DFT results

Q: What does ωB97M-V/SMD//B3LYP-D4 give for the intermediate in the aqueous cleavage of the Si-N bond of Si(OH)3-NHSi(OH)3 (a cluster model of silicon nitride) by H3PO4 with H3O⁺ (3 further explicit waters, etchant at 1 mol/L, its parts already together, associative path; at this point: adduct)?
A: The bond order (Wiberg) of the Si–N linkage to the departing fragment is 0.39, the IAO charge on the central Si atom is 1.86 e and the IAO charge q(N) of the leaving atom is -0.97 e.

Task: estimate the ωB97M-V/SMD//B3LYP-D4 result for the first transition state in the aqueous cleavage of the Si-N bond of Si(OSiH3)(NH2)2-NHSiH3 (a cluster model of silicon oxynitride) by HO2⁻ (keeping its O-O bond) (3 further explicit waters, etchant at 1 mol/L, associative path; at this point: Si-O forms).
Answer: bond order (Wiberg) of the Si–N linkage to the departing fragment 0.77, IAO charge on the central Si atom 1.76 e, IAO charge q(N) of the leaving atom -1.18 e and Wiberg index for the partially formed Si-O bond 0.16

Task: estimate the ωB97M-V/SMD//B3LYP-D4 result for the second intermediate that forms as the H$_{2}$PO$_{4}$⁻ ion splits the Si–N bond of an aqueous Si(NHSiH$_{3}$)F$_{2}$-NHSiH$_{3}$ cluster used to model Si3N4 (3 further explicit waters, etchant at 1 mol/L, associative path; at this point: adduct).
Answer: bond order (Wiberg) of the Si–N linkage to the departing fragment 0.43, IAO charge on the central Si atom 1.90 e, IAO charge q(N) of the leaving atom -0.95 e and Si-O Wiberg bond order (new bond) 0.65

Task: estimate the ωB97M-V/SMD//B3LYP-D4 result for the third transition state in the aqueous cleavage of the Si-N bond of Si(NH2)2-NH in the ring Si(NH2)2NH(SiH2NH)3 (a cluster model of silicon nitride) by HF with H3O⁺ (3 further explicit waters, etchant at 1 mol/L, its parts already together, associative path; at this point: 3 H transfers).
Answer: bond order (Wiberg) of the Si–N linkage to the departing fragment 0.66, IAO charge on the central Si atom 1.74 e and IAO charge q(N) of the leaving atom -1.12 e

Task: estimate the ωB97M-V/SMD//B3LYP-D4 result for the first transition state of the OH⁻ (with N(CH$_{3}$)$_{4}$⁺) cleavage of the Si-N bond in Si(CH$_{2}$SiH$_{3}$)(OH)$_{2}$-NHSiH$_{3}$, a cluster model of SiCN, in water (3 further explicit waters, etchant at 1 mol/L, its parts already together, associative path; at this point: Si-O forms).
Answer: bond order (Wiberg) of the Si–N linkage to the departing fragment 0.77, IAO charge on the central Si atom 1.74 e, IAO charge q(N) of the leaving atom -1.18 e and Wiberg index for the partially formed Si-O bond 0.18

Task: estimate the ωB97M-V/SMD//B3LYP-D4 result for the second transition structure for hydrolytic Si-N bond cleavage by aqueous H$_{3}$O⁺ in the Si(NH$_{2}$)$_{2}$(OH)-NH$_{2}$ cluster model of silicon nitride (3 further explicit waters, etchant at 1 mol/L, associative path; at this point: H transfer).
Answer: bond order (Wiberg) of the Si–N linkage to the departing fragment 0.41, IAO charge on the central Si atom 1.76 e and IAO charge q(N) of the leaving atom -0.77 e

Q: What does ωB97M-V/SMD//B3LYP-D4 give for the fourth intermediate in the aqueous cleavage of the Si-N bond of Si(NHSiH3)F2-NHSiH3 (a cluster model of silicon nitride) by HF with HCl (3 further explicit waters, etchant at 1 mol/L, its parts already together, associative path; at this point: adduct)?
A: The bond order (Wiberg) of the Si–N linkage to the departing fragment is 0.47, the IAO charge on the central Si atom is 1.92 e, the IAO charge q(N) of the leaving atom is -0.92 e and the Si-O Wiberg bond order (new bond) is 0.45.

Q: What does ωB97M-V/SMD//B3LYP-D4 give for the third intermediate in the aqueous cleavage of the Si-N bond of Si(OSiH3)3-NHSiH3 (a cluster model of silicon oxynitride) by water (helped by NH3) (3 further explicit waters, etchant at 1 mol/L, associative path; at this point: adduct)?
A: The bond order (Wiberg) of the Si–N linkage to the departing fragment is 0.39, the IAO charge on the central Si atom is 1.83 e and the IAO charge q(N) of the leaving atom is -0.94 e.